Calculated properties

At the the RPA on a reaction (on r2SCAN's orbitals, with some energies from r2SCAN+rVV10) level, Nb3S4 [R-3] (reaction: anode_Li) (remark: from its rivals) shows a V_avg (RPA, vs. Li, lower cutoff 0.05 V) of 1.24 V.

According to the RPA on a reaction (on r2SCAN's orbitals, with some energies from r2SCAN), Ta₂NbO₈ [P2] (reaction: anode_Li) (remark: from its rivals) has a V_avg (RPA, vs. Li, lower cutoff 0.05 V) of 1.16 V.

At the the RPA on a reaction (on r2SCAN's orbitals, with some energies from r2SCAN) level, V₂WO₈ [Cm] (remark: from its rivals) shows a V_avg (RPA, vs. Li, lower cutoff 0.05 V) of 1.54 V.